Simulation summary

OsZrAs in P31m; MS-PBEl; electronic DOS in a window of about ±0.4 eV centered on the Fermi energy 0.474 states/eV per atom
In2Ti4Hf2C in I4/mmm; HISS; electronic DOS in a window of about ±0.4 eV centered on the Fermi energy 0.575 states/eV per atom
Ta5W3 in P4/mmm; DFT (PBEsol); electronic DOS in a window of about ±0.4 eV centered on the Fermi energy 0.887 states/eV per atom
A15 AuTa3 in Pm-3n, Ir dopant on an Au site, 1 out of 8; HSE12s; electronic DOS in a window of about ±0.4 eV centered on the Fermi energy 0.867 states/eV per atom
ordered Ba0.75Ca0.25 in C2/m; HSE03; electronic DOS in a window of about ±0.4 eV centered on the Fermi energy 1.519 states/eV per atom
ScNi7 in P-6m2, neutral Ni vacancy (site 2 of 3), 24-atom cell; rMS-RPBEl; electronic DOS in a window of about ±0.4 eV centered on the Fermi energy 1.076 states/eV per atom; DOS spin polarization near EF -52.31 %; total magnetization of the cell 8.352 Bohr magnetons; largest local magnetic moment (spin contribution) 0.532 Bohr magnetons
ZrMg3 in P4/mmm, neutral Mg antisite on the Zr site, supercell size: 32 atoms; DFT (PBEsol); electronic DOS in a window of about ±0.4 eV centered on the Fermi energy 0.602 states/eV per atom
GaMg3 in Pmmn, Al dopant on a Ga site, 1 out of 8; r2SCAN+D3(BJ)-ATM (remark: doubtful); electronic DOS in a window of about ±0.4 eV centered on the Fermi energy 0.369 states/eV per atom